{"formula": "SiBrN(CH3)2* → N(CH3)2* + SiBr* on Si-terminated Mo3Si(110)", "xc": "rev-vdW-DF2", "remark": "not checked against measurements", "reaction energy with each species adsorbed separately [eV]": 0.31}